DFT results

hydroxylated (001) surface of anatase TiO2 with 4.7 terminal OH groups per nm², O atom (in C6H18N3O3Ti; bonded to O and C, and to Ti of the surface) of the adsorbed product of the step O-Ti(NMe2)3* + O3 → O-Ti(NMe2)2(NMeCH2-OOOH)* (earlier: Ti(NMe2)4 binds at O-H and loses NMe2 as HNMe2), surface concentration Γ = 0.78 nm⁻² by r2SCAN on r2SCAN+rVV10 geometries (remark: the real surface's full reconstruction is left out; the product may have lower forms) -> ground-state q_Bader(O) -0.58 e
amorphous InGaZnO_x (In/Ga/Zn molar ratio 1/4/1), Ga atom (neighbours O at 1.92, 1.96, 1.98 and 2.01 Å; nearest metal Ga at 2.91 Å; 2.07 Å from the defect) with the most spin in its sphere at an O vacancy holding one H (charge 0; as H on metal; the missing O was bonded to 2 Ga; nearest metals Ga at 1.7 Å, Ga at 2.1 Å, Ga at 2.7 Å, Zn at 2.8 Å and Zn at 3.1 Å) by LAK on r2SCAN geometries (remark: not checked against measurements; a learned potential made the glass; it may ionize in a larger cell; the isotropic part lacks core polarization; this form is never the stable one in HSE06) -> A_iso(⁶⁹Ga) 1554 MHz, ⁶⁹Ga hyperfine tensor eigenvalue closest to zero 1498 MHz, principal ⁶⁹Ga hyperfine coupling constant of intermediate magnitude 1499 MHz, principal value of A(⁶⁹Ga) with the largest magnitude 1666 MHz
HfO2 on Ge(001), Ge atom (bonded to 1 O at 1.86 Å, 1 Cl at 2.11 Å and 2 Ge at 2.45 to 2.49 Å; bonded to the added Cl; 0.8 Å into the Ge from the interface) at a Ge dangling bond (backed by two Ge and one O) with added Cl (charge 0; 0.1 Å into the amorphous HfO2 from the interface) in a stack by hybrid DFT (HSE06) (remark: one small model of the interface) -> Ge IAO charge (ground state) 0.64 e
a-SiO2 with 4.1 surface OH sites per nm², band of the bend of OH bonded to Si (the highest in wavenumber of 3 such; one mode per cell) at the reacting site before the step O-H* + (O)2Hf(NEtMe)2* → (O)3Hf(NEtMe)* + HNEtMe (earlier: Hf(NEtMe)4 binds at O-H and loses NEtMe as HNEtMe, then the grafted group loses NEtMe as HNEtMe to another O-H), A_cell = 1.5 nm² by rev-vdW-DF2 (remark: not checked against measurements; one small patch, and a learned potential made the glass) -> out-of-plane IR intensity per cell 25 km/mol
Ge(001)-(2×1):H surface, apart from the reacting sites, reaction PH2* + H* → PH* + H2(g) (elimination from an adsorbed fragment; the group's H leaves with the other site's H) at neighbouring atoms of two dimers in one row (Ge-PH2 and Ge-H), lateral cell area of 2.56 nm² by rev-vdW-DF2//r2SCAN+rVV10 (remark: not checked against measurements; its electronic state is in doubt; the path's product lies well above the lowest) -> ΔE to the non-interacting products (reaction energy) 1.91 eV, pre-desorption reaction energy (to adsorbed products) 1.87 eV, energy cost of desorbing the gaseous product from the surface 0.04 eV
beta-N4Si3 [P63/m, hexagonal], Si–Mg defect pair (Si_N–Mg_Si), N site, CN = 3 (Si), d_avg = 1.73 Å, M = 0 μB (q = +1), 1 μB (q = 0) by DD-r2SCAN (remark: such values missed their lab check) -> vertical transition energy for radiative electron capture, initial charge state +1 2.43 eV, vertical photoionization energy for electron emission from charge state 0 4.45 eV, vertical transition energy for radiative hole capture, initial charge state 0 2.50 eV, vertical photoionisation energy for hole release from charge state +1 4.52 eV
regular Si-Si bond with added 2 H near the interface of SiO2 on relaxed Si0.5Ge0.5(001), d_int = 0.7 Å (in Si0.5Ge0.5, from interface #2) by TASK (remark: one site in one model; one charge is only metastable; the same calculation in HSE06 missed its lab check) -> (+1/0) charge transition level above the VBM of Si0.5Ge0.5 -3.14 eV
elementary step CO* -> C* + O* on the Ir(100) surface by r2SCAN+rVV10//rev-vdW-DF2 (remark: the same calculation in rev-vdW-DF2 missed its lab check) -> activation energy from the adsorbed reactant 2.19 eV, transition-state energy relative to the gas-phase reactant -0.29 eV
H2SO5-induced Ge–Ge bond oxidation in a Ge(GeH3)(OH)2-GeH3 cluster modeling elemental Ge under aqueous conditions, multi-step oxidation pathway, 3 extra explicit waters, 1 mol L⁻¹ pre-associated etchant by ωB97M-V/SMD//B3LYP-D4 (remark: this method missed its lab check) -> Gibbs free energy of the reactant complex relative to the separated reactants at 25 °C -1.3 kJ mol⁻¹, ΔG of the adduct intermediate with respect to the separate reactants at 25 °C 22.1 kJ mol⁻¹, Gibbs free energy change from the separated reactants to the product complex at 25 °C -390.0 kJ mol⁻¹
aqueous cleavage of the Si-O bond of Si(OH)3-OB(OH)3⁻ (a cluster model of borosilicate glass) by HF with HCl, reactants plus 3 explicit H2O, preformed etchant complex conc. 1 M, associative mechanism by ωB97M-V/C-PCM//B3LYP-D4 (remark: this method missed its lab check; in ωB97M-V/SMD it lies below a neighboring minimum, so is no barrier from that side) -> TS2 free energy referenced to the free reactants (H-transfer step, T = 25 °C) -30.6 kJ mol⁻¹, G(TS4) − G(separated reactants) for H transfer at 25 °C -35.6 kJ mol⁻¹
hydrogen-terminated Si(001) 2×1 surface, band of the twist of BH2 bonded to Ge and Si (mixed with the Ge-B stretch of BH2 bonded to Ge and Si; one mode per cell) at the reacting site after the step BH3(g) + H* → BH2* + H2(g) (at a surface Ge atom next to Si), A_cell = 2.4 nm² by r2SCAN+rVV10 (remark: the product may have lower forms) -> ω_harm 588 cm⁻¹
thallium-doped R3m InGaZnO4 with a dopant concentration of 1.4×10²¹ cm⁻³ (11.1% of the zinc sites), crystal with separate Ga and Zn layers, neutral dopants in a periodic supercell, undoped r2SCAN lattice parameters, without SOC by HSE06 on r2SCAN geometries (remark: not checked against measurements) -> rigid-band Fermi level above the CBM of the pristine host at the same electron density 1.329 eV, density of states at the Fermi energy for a rigid-band model of the pristine host with equal electron density 2e+21 per eV per cm³
reaction AlH3(N(CH3)3)* → AlH2(N(CH3)3)* + H* on Al/Ni-terminated NiAl(110) precovered with 3.0 Me-amd per nm², 1.64 nm² cell, Me-amd: N,N'-dimethylacetamidinate by optB88-vdW//rev-vdW-DF2 (remark: the same calculation in rev-vdW-DF2 missed its lab check on clean surfaces' barriers; getting through the layer probably has a higher barrier) -> activation energy from the adsorbed reactant 0.40 eV, transition-state energy relative to the gas-phase reactant -0.18 eV
heavily Sb-doped Si3Ge (P-4m2) with 1.56% substitution on the Ge sublattice (1.9×10²⁰ cm⁻³), ordered alloy phase, periodic dopants in the neutral charge state, undoped r2SCAN lattice vectors, spin-orbit effects omitted by DFT (r2SCAN) (remark: not checked against measurements) -> doped-to-undoped band velocity ratio at the Fermi surface, corrected for supercell band folding 1, spectral weight of the unfolded band at the Fermi surface 98 %, relative Sb weight in the band's Fermi-surface states 2.0 %, replaced-atom character of the undoped band at the Fermi surface 0.6 %
baddeleyite-type HfO2, Zr–Al defect pair (Zr_Hf–Al_Hf), spin-1/2 center with charge 0 and roughly C1 symmetry by r2SCAN on HSE06 geometries (remark: a lower, rearranged state exists) -> net unpaired spin on all aluminum atoms combined -0.01 electrons, net unpaired spin on all hafnium atoms combined -0.03 electrons, net unpaired spin on all oxygen atoms combined 1.04 electrons, net unpaired spin on all zirconium atoms combined 0.00 electrons
MgZnO2 [Pmc21], Pt on Mg's site, an ordered alloy by hybrid DFT (HSE06) -> d_min(Pt–O), q = +2 1.99 Å, displacement of Pt from the lattice site in charge state +2 0.35 Å, d_min(Pt–O), q = +1 2.06 Å, displacement of Pt from the lattice site in charge state +1 0.04 Å, d_min(Pt–O), q = 0 2.03 Å, displacement of Pt from the lattice site in charge state 0 0.42 Å